Computed values

When a C atom (in C2H5OSi; bonded to 2 H, O and C) of the adsorbed product of the step O-H* + (O)2Si(OEt)2* → (O)3Si(OEt)* + EtOH (earlier: Si(OEt)4 binds at O-H and loses OEt as EtOH, then the grafted group loses OEt as EtOH to another O-H) on amorphous SiO2 with 4.1 OH per nm² (coverage 0.69 per nm²) is calculated with HSE06 ΔSCF on r2SCAN+rVV10 geometries (remark: not checked against measurements; one small patch, and a learned potential made the glass; the surface is metastable, as it has a lower form; the product may have lower forms), the C 1s binding energy shift relative to the C bonded to 2 H, O and C in Si(OEt)4 vapor is 0.02 eV.
We ran HSE06 ΔSCF on r2SCAN+rVV10 geometries on a C atom (in C2H6N; bonded to 3 H and N; one of 2 alike) of the adsorbed product of the step Zr(NMe2)4 → Zr(NMe2)3* + NMe2* on bare monoclinic HfO2(-111) (coverage 0.76 per nm²) (remark: not checked against measurements; the product may have lower forms) and found that its C 1s chemical shift relative to C bonded to 3 H and N in gaseous tetrakis(dimethylamido)zirconium, averaged over 8 such atoms is -1.04 eV.